DFT results

epsilon-Ag₃Sn(100) slab, 7.2 Å film by r2SCAN (remark: doubtful) -> density of states within about 0.2 eV of the Fermi level 0.288 states/eV per atom
SbSe (C2/m, no. 12), 2D sheet, 2 layers by r²SCAN+rVV10 -> density of states within about 0.2 eV of the Fermi level 0.037 states/eV per atom
AgS₂ (Fmmm, no. 69) by LDA -> density of states within about 0.2 eV of the Fermi level 0.154 states/eV per atom
V₄Mo, thin (0001)-oriented layer, about 9 Å thick ({111} on the underlying cubic axes), with Ti for the outermost V by r²SCAN+SOC -> density of states within about 0.2 eV of the Fermi level 0.907 states/eV per atom, largest spin moment on one atom 0.945 μB, largest orbital moment on one atom, in size 0.022 μB
Co₃Ni(112̄0) slab (R3̄m, no. 166), 3.7 Å film by r2SCAN -> density of states within about 0.2 eV of the Fermi level 0.887 states/eV per atom, spin polarisation near the Fermi level -71.18 %, largest spin moment on one atom 2.127 μB
NbIr(101) slab (P4/mmm, no. 123), 11.4 Å film by PBEsol (remark: doubtful: the cells may differ in a second way, such as a distortion that only some of them made, so their differences needn't come from the stated change) -> density of states within about 0.2 eV of the Fermi level 0.646 states/eV per atom
W4Ni9 (R-3m), (10-11) surface, 3.9 Å film by r²SCAN+rVV10 -> density of states within about 0.2 eV of the Fermi level 1.296 states/eV per atom
Mg₂Pd₃Sn(101̄0) slab (P3̄m1, no. 164), 11.7 Å film by HSE03 -> density of states within about 0.2 eV of the Fermi level 0.322 states/eV per atom
Mg6AgAl (I4/mmm) by HSE06 -> density of states within about 0.2 eV of the Fermi level 0.310 states/eV per atom
Hf₂In₅, thin (100)-oriented layer, about 10 Å thick, with Mg for the outermost In by HSE06 -> density of states within about 0.2 eV of the Fermi level 0.718 states/eV per atom
Zr₂GaC(112̄0) slab (R3m, no. 160), 9.9 Å film by r²SCAN+SOC -> density of states within about 0.2 eV of the Fermi level 0.568 states/eV per atom
Ta₄Mn(110) slab (I4/m, no. 87), 15.3 Å film by PBEsol -> density of states within about 0.2 eV of the Fermi level 0.880 states/eV per atom